Calculated properties

When an O vacancy near the interface of m-ZrO2(001) on a-SiO2 (d = 1.9 Å from interface 2 into a-SiO2, local coordination 2 × Si) is calculated with TASK (remark: one site in one model; not converged with the cell's size; the same calculation in HSE06 missed its lab check), the trap level E_t(+2/0) above E_V of monoclinic ZrO2 is 1.99 eV.